Nb2GaC MAX phase in P63/mmc was studied in vdW-DF2, where its DOS within ~0.2 eV of E_F equals 0.505 states/eV per atom and its ΔE relative to R3m equals -5.55 meV per atom.
CuIr in P4/nmm, #129 was studied in r²SCAN, where its DOS within ~0.2 eV of E_F equals 0.648 states/eV per atom, its avg. Fermi velocity v_F equals 3.520 10⁵ m/s, its Hill shear modulus equals 111.1 GPa, its polycrystalline Young's modulus (Hill) equals 288.3 GPa, its second-order elastic constant C11 equals 421.2 GPa and its second-order elastic constant C12 equals 164.4 GPa.
Within r²SCAN, AuLaPdZn in R3m, #160 is found to have a DOS within ~0.2 eV of E_F of 0.493 states/eV per atom and an avg. Fermi velocity v_F of 5.882 10⁵ m/s.
FeLa₂O₆Zn in R3̄, #148 was studied in GGA-PBEsol, where its DOS within ~0.2 eV of E_F equals 0.562 states/eV per atom, its spin polarization around the Fermi energy equals -99.96 % and its maximum local spin moment equals 1.639 μB.
AlAuTiZn in F4̄3m, #216 was studied in HSE03+SOC, where its DOS within ~0.2 eV of E_F equals 0.505 states/eV per atom and its avg. Fermi velocity v_F equals 3.729 10⁵ m/s.
Co₂MoTa₂V in C2/m, #12 was studied in HSE06, where its DOS within ~0.2 eV of E_F equals 0.708 states/eV per atom, its Hill shear modulus equals 103.2 GPa, its polycrystalline Young's modulus (Hill) equals 272.3 GPa, its Poisson's ratio from the Hill-averaged bulk and shear moduli equals 0.320, its longitudinal acoustic velocity (polycrystalline average) equals 5.604 km/s and its transverse sound velocity v_t of the polycrystalline aggregate equals 2.884 km/s.
BiIn₂SbTe₆ in Cm, #8 ([100], [010] shear strain component = +4.5%) was studied in LDA (remark: doubtful: the k-mesh, or the interpolation on it, may be too coarse), where its DOS within ~0.2 eV of E_F equals 0.124 states/eV per atom.
Within vdW-DF-cx, BaPdSnZn₂ in Imm2, #44 (at 2 GPa) is found to have a DOS within ~0.2 eV of E_F of 0.410 states/eV per atom.
Within HSE06, As₂CoRuSr in I4̄m2, #119 is found to have a DOS within ~0.2 eV of E_F of 0.278 states/eV per atom, a Hill shear modulus of 48.40 GPa, a polycrystalline Young's modulus (Hill) of 122.6 GPa, a second-order elastic constant C11 of 198.7 GPa, a second-order elastic constant C12 of 59.43 GPa and a second-order elastic constant C13 of 56.60 GPa.
Within HSE06, GaSnZn in Fmmm, #69 (remark: doubtful: it relaxed to a cell whose proportions differ from the given one's by over 8%) is found to have a DOS within ~0.2 eV of E_F of 0.342 states/eV per atom.
Within r²SCAN, Ga₄Ti₂Zr in I4/mmm, #139 is found to have a DOS within ~0.2 eV of E_F of 0.619 states/eV per atom.
Within BLYP, BCo in Pnma, #62 (under biaxial strain of +3% in the (010) plane) is found to have a DOS within ~0.2 eV of E_F of 0.534 states/eV per atom, a strain energy of 17.08 meV per atom and an avg. in-plane stress (+ = tension) of 10.96 GPa.
FeB-type SiTi was studied in HSE06, where its DOS within ~0.2 eV of E_F equals 0.176 states/eV per atom.
Al₄AsBi₂Sb in P2/m, #10 was studied in r²SCAN+SOC (remark: doubtful), where its DOS within ~0.2 eV of E_F equals 0.422 states/eV per atom.
Within vdW-DF-cx, Ga₄LuTi₂ in I4/mmm, #139 ([001] axis strained uniaxially by +1.2%) is found to have a DOS within ~0.2 eV of E_F of 0.824 states/eV per atom.
Within LDA, MgNb₂Ni₃ in P4/mmm, #123 (under biaxial strain of -0.8% in the (001) plane) is found to have a DOS within ~0.2 eV of E_F of 0.680 states/eV per atom.